Calculated properties

## 4H-silicon carbide, S-on-C substitution next to a C-on-Si antisite, in its lowest form at each charge
DD-r2SCAN results
remark: not checked against measurements
lowest principal value of the force dipole tensor at defect charge q = 0 (positive when it dilates the crystal): -3.8 eV
intermediate principal elastic dipole component, charge 0 (sign convention: positive = expansive): -3.0 eV
highest principal component of the elastic dipole tensor, P$_{max}$ (charge state 0, positive for expansion of the host): 14.3 eV

## amorphous Ga-Zn-O with Ga:Zn = 1:1, O atom (bonded to 2 Ga and 1 Zn; 3.75 Å from the defect) at an O vacancy with one H 2.2 Å away (charge -1; as H on metal; the missing O was bonded to 1 Ga and 3 Zn; the metals nearest to the vacant site are Zn at 1.5 Å, Zn at 1.9 Å, Zn at 2.1 Å, Ga at 2.3 Å and Ga at 3.4 Å)
HSE06 on r2SCAN geometries results
remark: such values missed their lab check; a learned potential made the glass; the structure isn't a minimum in HSE06; metals trap two of the electrons
oxygen-17 quadrupolar coupling C_Q: 5.90 MHz

## Si-O bond breaking by H2O in the water-solvated SiF$_{3}$-OSi(OH)$_{3}$ cluster model of SiO$_{2}$, 6 further explicit waters, in pure water, associative path
ωB97M-V/C-PCM//B3LYP-D4 results
remark: this method missed its lab check; the change with temperature is unreliable
common logarithm of the transition-state theory (TST) rate per bond per second in pure water at 80 °C: 6.8
common logarithm of the transition-state theory (TST) rate per bond per second in pure water at 160 °C: 5.9

## amorphous In-Ga-Zn oxide (In:Ga:Zn = 2:1:2), 12 O atoms (those within 4 Å of the defect) at an O vacancy holding one H (charge +1; as H on metal; the missing O was bonded to 2 In and 1 Zn; nearest metals In at 2.0 Å, Zn at 2.1 Å, In at 2.1 Å, Zn at 2.9 Å and Ga at 3.6 Å)
r²SCAN results
remark: not checked against measurements; a learned potential made the glass; without the cell's charged background, about 0.2 eV higher per unit of positive charge
mean O 1s binding energy shift in the initial-state approximation, relative to the same atoms without the defect: 0.22 eV

## CH$_{3}$C(O)CHC(CH$_{2}$)O* → CH$_{2}$C(O)CHC(CH$_{2}$)O* + H* on Rh(100)
harmonic transition-state theory on r2SCAN+rVV10//rev-vdW-DF2 results
remark: the same calculation in rev-vdW-DF2 missed its lab check on barriers
decadic logarithm of the forward rate coefficient in s⁻¹ at 200 °C: 12.0
decadic logarithm of the forward rate coefficient in s⁻¹ at 300 °C: 12.2
decadic logarithm of the forward rate coefficient in s⁻¹ at 400 °C: 12.3
log10 of the backward rate constant in site⁻¹ s⁻¹ at 300 °C and unit coverages: 6.2

## Sb at the symmetric Σ7 [$\bar{1}$11] tilt grain boundary on the (321) plane in bcc Mo, substituting for Mo 1.8 Å from the boundary plane, one solute atom per 0.93 nm²
r²SCAN results
remark: this method missed its lab check
energy change on moving the solute from a substitutional site in bulk Mo to the segregation site: -0.54 eV

## TaC (Fm-3m), Ar trapped at a vacancy of C, Ar next to 6 Ta and 12 C
r2SCAN+rVV10 on rescaled r2SCAN geometries results
remark: not checked against measurements; the small cell strains the interstitial, raising its energy
E$_{b}$ of interstitial Ar to the vacancy (no ZPE, E$_{b}$ > 0 for attraction): 5.06 eV
zero-point-corrected vacancy binding energy E$_{bind}$ of interstitial Ar (ZPE from r2SCAN, positive when binding is favorable): 5.07 eV

## single O$_{2}$ molecule in an interstitial position in amorphous 1:1 In-Zn oxide, at a site beside a void where it rests at charge 0 as a triplet O2 molecule, with O bonded to no metal, and O bonded to In at 2.41 Å, In at 2.62 Å
DD-PBE0 results
remark: a learned potential made the glass; not checked against measurements, and a related check on crystals missed; one site in one model
transition level ε(0/2-) measured down from the CBM: 0.70 eV
transition level ε(0/-) measured down from the CBM: 1.14 eV
transition level ε(-/2-) measured down from the CBM: 0.25 eV

## amorphous In-Ga-Zn-O (In:Ga:Zn = 10:1:1), O atom (bonded to 4 In; 2.78 Å from the defect) at interstitial H (charge +1; as a hydroxyl; nearest metals Zn at 2.5 Å, In at 2.7 Å, In at 2.8 Å, In at 2.8 Å and In at 3.4 Å)
r²SCAN results
remark: not checked against measurements; a learned potential made the glass; without the cell's charged background, about 0.2 eV higher per unit of positive charge; with the core hole its sign may differ
initial-state contribution to the O 1s binding energy shift from the average over O atoms in the defect-free film: 0.19 eV
initial-state contribution to the O 1s binding energy shift, referenced to the same atom with no defect present: 0.10 eV

## amorphous SiO2 with 4.1 OH per nm², band of the antisymmetric Mo-Cl stretch of Cl bonded to Mo (one mode per cell) at the reacting site before the step O-H* + (O)2MoCl3* → (O)3MoCl2* + HCl (earlier: MoCl5 binds at O-H and loses Cl as HCl, then the grafted group loses Cl as HCl to another O-H), 1.5 nm² cell
r2SCAN+rVV10 results
remark: one small patch, and a learned potential made the glass; noisy force constants
bond-projected interatomic force constant in Cartesian coordinates: 8.9 eV/Å²

## β-ZrF$_{4}$(100) decorated with a single ZrF$_{4}$ unit, reaction Zr* + 4 F* + Hacnac(g) → ZrF3(acnac)(g) + HF(g) (acnac = 4-iminopent-2-en-2-olate) at the added Zr atom (originally bonded to 6 F), 1.54 nm² cell
RPBE//r2SCAN+rVV10 results
remark: r2SCAN+rVV10 missed its lab check on which materials etch
overall reaction energy, normalized per atom removed: -0.01 eV

## monoclinic hafnium oxide (#14), Ta-on-Hf substitution next to a Sn-on-Hf substitution, net spin 1 μB at charge 0 and 0 μB at charge -1
HSE06 results
remark: one charge is never the lowest (negative U); the host also self-traps holes; such values missed their lab check
emission FWHM at 0 K for hole capture in charge state -1: 0.58 eV

## Co(CO)3(NO) adsorbed on Si-terminated CoSi2(111) precovered with 5.4 I per nm², 1.12 nm² cell
rev-vdW-DF2 results
remark: this method missed its lab check on clean surfaces
adsorption energy ΔE$_{ads}$ (exothermic negative): -0.30 eV
change in E$_{ads}$ with respect to the pristine surface (positive = less strongly bound): 0.09 eV

## thermal ALD of Cu on Cu(111) from [Cu(Me-amd)]2, then O2, then H2, doses: 10 Pa for 2 s then 100 Pa for 10 s then 100 Pa for 10 s, with 5 s purges, Me-amd: N,N'-dimethylacetamidinate
a mean-field microkinetic model on rev-vdW-DF2 (worse than guessing on published processes) results
remark: this model missed its lab check; the precursor already loosens a ligand as it lands; the model has no sink for the precursor's carbon, so any that stays limits growth; no sign that the precursor is stable; saturation is unsure, as dense layers rebuild the surface; rests on which adsorbates are assumed to crowd each other; the film may be impure
top of the ALD temperature window over a 50 to 400 °C sweep: 125 °C

## the reaction CoCp(CO)2(g) + 5/14 (CH3)3CNH2(g) → Co(s) + 15/14 CpH(g) + 5/14 CH3C(CH2)NH2(g) + 2 CO(g)
RPBE//rev-vdW-DF2 results
remark: this method missed its lab check, putting depositions too far uphill
ΔE$_{el}$ for the reaction: 2.06 eV
Gibbs reaction energy at 200 °C, all gases at 1 bar each: 0.41 eV
Gibbs reaction energy at 300 °C, all gases at 1 bar each: 0.10 eV
Gibbs reaction energy at 400 °C, all gases at 1 bar each: -0.21 eV

## GaN (10$\bar{1}$0) slab with every top Ga bonded to one NH$_{2}$ and every top N to one H, plus 6.1 adsorbed HCl per nm², 0.99 nm² cell
RPBE//r2SCAN+rVV10 results
modification-induced vacuum level shift, measured against the potential deep inside the slab: 1.11 eV

## TiN(100) with one N at 2.1 Å depth replaced by Pd
rev-vdW-DF2 results
remark: this method missed its lab check on pure metals
defect formation energy of substitutional Pd at N site, referenced to elemental solid Pd and gaseous NH$_{3}$ minus 3/2 H$_{2}$: 6.17 eV
E$_{seg}$ (vs. equivalent site 4.3 Å deep, negative when this site is preferred): -0.09 eV

## amorphous In-Zn-O with In:Zn = 2:1, O atom (bonded to 3 In and 1 Zn; 2.87 Å from the defect) at an O vacancy (charge 0; the missing O was bonded to 4 In; nearest metals In at 2.0 Å, In at 2.0 Å, In at 2.5 Å, In at 2.6 Å and In at 3.3 Å)
HSE06 on r2SCAN geometries results
remark: such values missed their lab check; a learned potential made the glass; it may ionize in a larger cell; includes a lasting rearrangement of the glass
oxygen-17 quadrupolar coupling C_Q: 2.92 MHz

## rhombohedral barium titanate (#160), Pt-on-Ba substitution, in the growth that favours it most, with chemical potentials relative to the elements of 0 eV for Pt and -5.79 eV for Ba
r2SCAN with HSE06 band edges results
remark: an unsure finite-size correction; not checked against measurements
E$_{f}$(q = +6, E$_{F}$ = E$_{VBM}$): -3.76 eV

## β-Si$_{3}$N$_{4}$(0001) covered with NH$_{2}$ (6.0 nm⁻²) and NH (6.0 nm⁻²), band of the N-H stretch of weakly hydrogen-bonded NH bonded to two Si (one mode per cell) at the reacting site before the step N-HfCl3* + N2H4 → N-HfCl2(NHNH2)* + HCl (earlier: HfCl4 binds at N-H and loses Cl as HCl), 1.5 nm² cell
PBEsol results
remark: not checked against measurements; rough, from few k-points
infrared intensity per cell, sum of the two in-plane polarizations: 350 km/mol

## amorphous In-Ga-Zn-O (In:Ga:Zn = 1:4:1), In atom (bonded to 5 O; 3.83 Å from the defect) at interstitial H (charge -1; as a hydroxyl; nearest metals Ga at 2.4 Å, Ga at 2.5 Å, In at 2.5 Å, Ga at 3.3 Å and Ga at 3.5 Å)
HSE06 on r2SCAN geometries results
remark: such values missed their lab check, which had only other elements; a learned potential made the glass; the structure isn't a minimum in HSE06; metals trap two of the electrons, and in HSE06 such forms are almost never as stable as charge +1; includes a lasting rearrangement of the glass
nuclear quadrupole interaction constant C_Q(¹¹⁵In): 186 MHz

## interstitial hydrogen close to the interface of a-Al$_{2}$O$_{3}$ on 1L MoS$_{2}$, 0.3 Å into the monolayer MoS2 from interface 2, bonded to 1 O at charge +1, bonded to 1 S at charge -1
HISS results
remark: one site in one model; shallow levels aren't counted; includes a wider rearrangement of the stack; its depth differs with its charge
lowest-energy charge state throughout the monolayer MoS$_{2}$ gap: 1 e

## amorphous Al$_{2}$O$_{3}$ with a surface OH density of 7.2 nm⁻², Ta atom (in C16H41N4Ta; bonded to 4 N, and to O of the surface) of reacted Ta(NtBu)(NEt2)3 (turned into C16H41N4Ta (with H2 from the slab, on O)), coverage 0.45 per nm²
r2SCAN+rVV10 results
remark: one small patch, and a learned potential made the glass; the surface is metastable, as it has a lower form; other products may be lower
length of the shortest tantalum–nitrogen bond: 1.80 angstrom
Ta-N bond length (max): 2.32 angstrom
Ta–O bond length to the surface: 1.97 angstrom
vertical distance above the highest heavy atom of the adsorbate-free surface: 1.6 angstrom

## wurtzite GaN with Sr on 4.17% of the cation sites and Ge on 4.17% of the cation sites, stress-free, one quasi-random Ga44Sr2Ge2N48 cell, uniform polarization reversal through the layered hexagonal structure
r2SCAN+rVV10 results
mean anion displacement between the two polarization states, relative to the cations: 1.283 angstrom
effective charge of an anion over its travel: -2.97 e

## aqueous oxidation of the Si-Si bond of Si(OH)3-SiH2BH3⁻ (a cluster model of boron-doped silicon) by peracetic acid, 3 further explicit waters, etchant at 1 mol/L, multistep oxidation
PBE0-D3(BJ)/SMD//B3LYP-D4 results
remark: this method missed its lab check; the change with temperature is unreliable
log10(k$_{Eyring}$/s⁻¹) per bond at 80 °C with 1 mol/L etchant: -1.8

## Si-terminated PtSi(011) with one Pt atom 1.0 Å below the surface replaced by Rh, axes b < a < c
rev-vdW-DF2 results
remark: this method missed its lab check on pure metals
substitution energy E$_{sub}$ (Rh on the Pt site, elemental solid reference states): -0.26 eV
E$_{seg}$ (vs. equivalent site 4.0 Å deep, negative when this site is preferred): 0.27 eV

## α-quartz germanium dioxide (#152), H interstitial defect next to a H interstitial defect, charge +1, spin 1/2, about C1 symmetry, nucleus: Ge with 4 O at 1.73 to 1.74 Å, 3.3 Å from the atom with the most spin
HSE06 results
remark: this charge is never the stable one
e²qQ/h of ⁷³Ge: 9.90 MHz
EFG asymmetry parameter η: 0.58
Voronoi spin population of the atom: 0.015 electrons
s contribution to the site's PAW-sphere spin magnetisation: 0.009 electrons
p-orbital spin population in the atom's PAW sphere: 0.009 electrons
d-orbital spin population in the atom's PAW sphere: 0.001 electrons

## tetragonal strontium titanate (#140), Cr-on-Ti substitution, charge 0, spin 1, about C1 symmetry, nucleus: Ti with 6 O at 1.87 to 2.06 Å, 3.86 Å from the atom with the most spin, mean of 2 alike
PBEsol on HSE06 geometries results
remark: some of the distortion may be the host's own
Voronoi spin population of the atom: 0.020 electrons

## bare bixbyite Sc2O3(111), reaction Sc(hfac)* + Hhfac(g) → Sc(hfac)2* + H* (on O) at a top Sc atom (originally bonded to 5 O), 1.67 nm² cell
rev-vdW-DF2//r2SCAN+rVV10 results
remark: not checked against measurements; a state may be metastable
reaction energy of ligand uptake: -1.76 eV

## amorphous Ga-Zn-O with Ga:Zn = 1:5, O atom (of a hydroxyl; neighbours Ga at 1.90 Å (which has 4 O), Zn at 2.19 Å (4 O), Zn at 2.41 Å (4 O); H at 0.991 Å; 0.99 Å from the defect) at interstitial H (charge +1; as a hydroxyl; nearest metals Zn at 2.4 Å, Ga at 2.5 Å, Zn at 2.6 Å, Zn at 2.6 Å and Zn at 2.8 Å)
r2SCAN with half a core hole results
remark: such values missed their lab check; a learned potential made the glass; includes a lasting rearrangement of the glass
O K-edge absorption onset shift relative to the same atom without the defect: 1.17 eV
ΔE$_{centroid}$ (O K-edge XAS, relative to the same atom without the defect): 1.37 eV

## CuAu-I ordered InGaAs$_{2}$, Ca diffusing interstitially, an ordered alloy, path: the lowest for long-range travel within one plane, charge +2
PBEsol results
remark: a rival form or path lies close; not checked against measurements
migration volume (positive if pressure raises the barrier): 6.6 Å3
rate of change of the diffusion barrier with equibiaxial tensile strain in the (001) plane: -30 meV/%
lower limit over orientations of the change in hopping barrier per unit tensile strain, uniaxially stressed along [100] of the tetragonal cell: -57 meV/%
largest (most positive) strain coefficient of the migration barrier over all orientations, uniaxial tension along tetragonal [100]: 29 meV/%

## sphalerite-type AlN with Sr and Ge occupying 25% and 25% of the cation sublattice, respectively, stress-free, one quasi-random Al24Sr12Ge12N48 cell
LDA results
remark: not checked against measurements
a-axis lattice constant: 4.626 angstrom